DFT results

amorphous SiO2 with 4.1 OH per nm², surface Si atom (bonded to 4 O, and to N of the adsorbate; 1.4 Å below the adsorbate-free surface's top heavy atom) beside intact adsorbed Zr(NMe2)4, coverage 0.69 per nm² by HSE06 ΔSCF on r2SCAN+rVV10 geometries (remark: its lab check passed, but had no case like this; one small patch, and a learned potential made the glass; the surface is metastable, as it has a lower form; at best metastable, as a reacted form is lower) → Si 2p3/2 core-level binding energy (CLBE, from the surface's pre-adsorption vacuum level, aligned to one measured peak) 108.29 eV, E_B(Si 2p3/2) − E_B(substrate Si 2p3/2) -0.62 eV
clean TiN(100) vs. a-SiO2 with 4.1 OH/nm², initial uptake of tricarbonyl(cycloheptatriene)molybdenum after the inhibitor butanethiol (100 Pa; a layer with a one-molecule gap in each cell wherever it stays), 10 Pa precursor partial pressure by transition-state theory on r2SCAN+rVV10 (no better than guessing on published processes) (remark: this method missed its lab check on sticking probabilities; first steps on ideal surfaces, not a film's selectivity; one patch of a glass that a learned potential made; the limits are for a further step that takes 1 s or no time; the slab has a lower form; this approach missed its lab check on selectivity; uptake on SiO2 may be too low; uptake on TiN(100) is rough) → lower limit of log10 of the uptake rate on TiN(100) over that on SiO2 at 250 °C -24.4, lower limit of log10 of the uptake rate on TiN(100) over that on SiO2 at 350 °C -20.7, log10(r_TiN(100)/r_SiO2) upper bound (250 °C) -21.6, log10(r_TiN(100)/r_SiO2) upper bound (350 °C) -16.4
OH-covered monoclinic HfO2(-111) (2.3 terminal OH nm⁻², 2.3 bridging OH nm⁻²), band of the Hf-O stretch of O bonded to Hf and Si (mixed with the skeletal bend at Si bonded to three C and O; one mode per cell) at the reacting site after the step O-H* + SiMe3Cl → O-SiMe3* + HCl, cell covering 1.3 square nanometres by rev-vdW-DF2 (remark: not checked against measurements; the product may have lower forms; less sure, as it couples to atoms that were held) → integrated IR absorption intensity per cell, polarised along the surface normal 7.1 km/mol
Al in Fm-3m, No. 225, substitutional As on the Al site at the (111) intrinsic stacking fault by r2SCAN (VASP) (remark: not checked against measurements) → E_seg at the site nearest the fault plane, negative for binding -0.104 eV